Relaxed structures from a DFT study of tricarbonyl(1,3-cyclohexadiene)ruthenium adsorbed on hydroxylated monoclinic HfO2(-111), with 2.3 terminal OH and 2.3 bridging OH per nm²

They can include metastable forms and reference structures, such as a clean host or a free molecule. Learned potentials proposed many of the starting structures, and made any amorphous part.

A slab (C9H20Hf36O81Ru), relaxed in r2SCAN+rVV10 with the first 45 atoms held:
147
Lattice="11.8704 0 0 -4.9449 11.0328 0 0 0 32" pbc="T T F"
H 5.751 0.775 5.004
H 0.148 4.439 5
H 6.411 8.122 5.001
O 6.536 0.742 5.556
O 0.933 4.409 5.553
O 7.196 8.091 5.554
H 7.313 2.317 5.789
H 1.708 5.995 5.787
H -3.897 9.674 5.787
O 7.827 3.063 6.194
O 2.221 6.74 6.193
O -3.384 10.418 6.194
O 10.59 0.437 6.717
O 4.985 4.115 6.717
O -0.62 7.793 6.717
O 4.18 0.523 6.891
O -1.425 4.201 6.891
O 4.84 7.878 6.891
O 1.743 1.992 7.309
Hf 9.5 2.307 7.263
O 8.008 5.67 7.308
Hf 3.895 5.984 7.263
O 2.403 9.348 7.307
Hf -1.71 9.662 7.263
Hf 6.26 0.164 7.485
O 8.253 0.694 7.528
Hf 3.756 2.563 7.468
Hf 0.655 3.841 7.484
O 2.648 4.372 7.528
Hf -1.849 6.241 7.467
Hf 6.92 7.519 7.484
O -2.957 8.05 7.527
Hf 4.416 9.918 7.467
Hf 0.508 0.409 7.787
Hf 6.774 4.087 7.787
Hf 1.168 7.764 7.787
O 5.817 2.115 8.188
O 0.213 5.793 8.187
O 6.478 9.47 8.187
O -0.555 2.245 8.378
O 5.71 5.923 8.378
O 0.104 9.6 8.378
O 8.502 3.201 8.729
O 2.897 6.879 8.728
O -2.708 10.556 8.728
O 3.701 2.765 9.435
O -1.907 6.443 9.432
O 4.358 10.126 9.438
O 6.619 0.148 9.793
O 1.007 3.826 9.786
O 7.271 7.505 9.788
O 0.203 0.301 9.941
O 6.471 3.975 9.94
O 0.866 7.655 9.938
Hf 5.496 1.975 10.296
Hf -0.115 5.652 10.292
Hf 6.145 9.339 10.304
Hf 5.997 5.955 10.543
Hf 0.394 9.633 10.544
O 4.226 0.414 10.613
Hf -0.272 2.28 10.561
O -1.383 4.091 10.611
O 4.882 7.767 10.615
O 9.626 1.679 10.686
O 4.019 5.357 10.673
O -1.585 9.037 10.673
Hf -2.699 10.851 10.748
Hf 8.514 3.493 10.755
Hf 2.905 7.17 10.751
Hf 8.369 0.112 11.003
Hf 2.757 3.796 10.98
Hf -2.85 7.477 10.978
O 1.769 1.797 11.348
O 8.035 5.47 11.354
O 2.43 9.146 11.36
O 7.24 1.949 11.515
O 1.625 5.623 11.507
O -3.975 9.312 11.502
O 4.554 3.002 11.846
O -1.052 6.683 11.842
O 5.207 10.348 11.868
O -0.285 2.556 12.591
O 5.983 6.217 12.572
O 0.378 9.891 12.576
O 8.812 3.529 12.936
O 3.192 7.18 12.91
O -2.394 10.878 12.913
O 2.435 3.662 13.077
O -3.184 7.352 13.067
O 3.084 11.009 13.104
Hf 1.471 1.683 13.49
Hf 7.733 5.364 13.503
Hf 2.126 9.025 13.507
O 5.601 1.393 13.755
Hf 7.598 1.929 13.807
Hf 4.499 3.209 13.808
O -0.011 5.074 13.778
Hf 1.983 5.599 13.799
Hf -1.113 6.899 13.8
O 6.259 8.745 13.772
Hf -3.622 9.286 13.791
Hf 5.148 10.556 13.857
O 0.253 0.096 13.983
O 6.509 3.774 14.002
Hf 5 7.14 14.035
O 0.905 7.445 14.013
Hf -0.598 10.825 14.036
Hf -1.269 3.482 14.09
O 9.668 1.568 14.406
O 4.058 5.244 14.42
O -1.544 8.926 14.412
O -2.354 5.384 14.541
O 3.264 1.663 14.578
O 3.901 8.977 14.553
O 0.481 2.708 15.066
O 6.681 6.389 15.101
O 1.077 10.065 15.104
H 0.986 3.479 15.446
H 7.202 7.138 15.492
H 1.596 10.812 15.499
O 7.315 1.349 15.747
O 1.727 4.981 15.743
O -3.856 8.681 15.739
H 2.561 4.938 16.22
H -3.004 8.568 16.171
H 8.118 1.304 16.274
O 5.557 10.422 16.311
O 10.215 3.633 16.628
H -3.043 10.883 16.861
C 10.754 0.142 17.148
H 1.685 2.292 17.129
C 10.574 2.853 17.405
C 2.083 0.255 17.86
C 1.453 1.624 17.949
H 3.17 0.36 17.968
Ru 11.16 1.412 18.476
H -3.87 9.46 18.452
C -3.432 10.341 18.925
C 1.205 2.221 19.223
H 1.297 3.285 19.404
C 9.543 1.339 19.52
H -2.637 9.981 19.589
C 0.46 0.002 19.764
O 8.587 1.262 20.143
C 0.668 1.349 20.2
H 6.822 10.392 20.434
H 0.335 1.716 21.163

A slab (C9H20Hf36O81Ru), relaxed in r2SCAN+rVV10 with the first 45 atoms held:
147
Lattice="11.8704 0 0 -4.9449 11.0328 0 0 0 32" pbc="T T F"
H 5.751 0.775 5.004
H 0.148 4.439 5
H 6.411 8.122 5.001
O 6.536 0.742 5.556
O 0.933 4.409 5.553
O 7.196 8.091 5.554
H 7.313 2.317 5.789
H 1.708 5.995 5.787
H -3.897 9.674 5.787
O 7.827 3.063 6.194
O 2.221 6.74 6.193
O -3.384 10.418 6.194
O 10.59 0.437 6.717
O 4.985 4.115 6.717
O -0.62 7.793 6.717
O 4.18 0.523 6.891
O -1.425 4.201 6.891
O 4.84 7.878 6.891
O 1.743 1.992 7.309
Hf 9.5 2.307 7.263
O 8.008 5.67 7.308
Hf 3.895 5.984 7.263
O 2.403 9.348 7.307
Hf -1.71 9.662 7.263
Hf 6.26 0.164 7.485
O 8.253 0.694 7.528
Hf 3.756 2.563 7.468
Hf 0.655 3.841 7.484
O 2.648 4.372 7.528
Hf -1.849 6.241 7.467
Hf 6.92 7.519 7.484
O -2.957 8.05 7.527
Hf 4.416 9.918 7.467
Hf 0.508 0.409 7.787
Hf 6.774 4.087 7.787
Hf 1.168 7.764 7.787
O 5.817 2.115 8.188
O 0.213 5.793 8.187
O 6.478 9.47 8.187
O -0.555 2.245 8.378
O 5.71 5.923 8.378
O 0.104 9.6 8.378
O 8.502 3.201 8.729
O 2.897 6.879 8.728
O -2.708 10.556 8.728
O 3.697 2.764 9.432
O -1.905 6.449 9.44
O 4.361 10.119 9.432
O 6.613 0.146 9.783
O 1.006 3.831 9.79
O 7.279 7.503 9.795
O 0.203 0.295 9.938
O 6.471 3.982 9.941
O 0.866 7.653 9.94
Hf 5.492 1.975 10.291
Hf -0.12 5.662 10.306
Hf 6.157 9.329 10.294
Hf -0.268 2.277 10.544
Hf 0.392 9.63 10.541
O 4.223 0.412 10.613
O -1.381 4.092 10.618
Hf 5.998 5.96 10.567
O 4.886 7.768 10.607
O 9.626 1.682 10.673
O 4.021 5.358 10.684
O -1.584 9.034 10.682
Hf 8.509 3.499 10.751
Hf 2.915 7.173 10.751
Hf -2.701 10.847 10.751
Hf 8.364 0.121 10.975
Hf 2.755 3.792 10.977
Hf -2.842 7.47 11.005
O 1.765 1.79 11.347
O 2.435 9.148 11.349
O 8.032 5.475 11.364
O 7.233 1.954 11.495
O 1.637 5.632 11.511
O -3.975 9.302 11.517
O 4.547 2.998 11.836
O 5.215 10.357 11.843
O -1.054 6.674 11.874
O -0.283 2.532 12.576
O 5.983 6.24 12.602
O 0.387 9.898 12.567
O 8.803 3.513 12.912
O 3.225 7.213 12.935
O -2.414 10.884 12.917
O 2.41 3.642 13.067
O -3.172 7.339 13.107
O 3.086 11.031 13.064
Hf 1.467 1.681 13.507
Hf 7.728 5.359 13.512
Hf 2.136 9.042 13.492
O 5.602 1.387 13.742
Hf 7.589 1.931 13.788
Hf 4.493 3.204 13.796
O -0.002 5.072 13.772
Hf 1.997 5.598 13.768
O 6.25 8.75 13.792
Hf -3.623 9.282 13.815
Hf 5.155 10.581 13.802
Hf -1.109 6.885 13.863
O 0.243 0.096 14.012
Hf -1.262 3.469 14.036
O 6.507 3.766 13.996
O 0.924 7.451 13.974
Hf -0.605 10.825 14.016
Hf 5 7.152 14.109
O 4.063 5.203 14.348
O 9.659 1.574 14.421
O -1.541 8.946 14.406
O 3.262 1.661 14.573
O -2.351 5.314 14.565
O 3.91 9.075 14.558
O 0.416 2.71 15.1
O 6.714 6.372 15.108
O 1.075 10.074 15.098
H 0.939 3.464 15.483
H 7.227 7.115 15.52
H 1.603 10.835 15.461
O 7.316 1.331 15.734
O 1.755 4.985 15.714
O -3.87 8.685 15.752
H 8.144 1.331 16.221
H 2.588 4.855 16.175
H -3.049 8.62 16.248
O -0.541 6.916 16.368
O 4.116 7.093 16.467
C 0.357 7.239 17.017
C 3.174 7.37 17.082
H 0.329 10.29 17.564
H 2.845 10.431 17.554
Ru 1.727 7.858 18.193
C 0.907 9.885 18.384
C 2.32 9.96 18.376
H 4.048 9.138 19.35
C 1.761 6.378 19.409
H -0.718 8.889 19.369
C 0.345 9.095 19.438
C 2.97 9.232 19.427
O 1.783 5.534 20.18
C 0.891 9.224 20.844
C 2.425 9.312 20.836
H 0.456 10.116 21.31
H 2.757 10.252 21.292
H 0.556 8.373 21.44
H 2.86 8.511 21.436
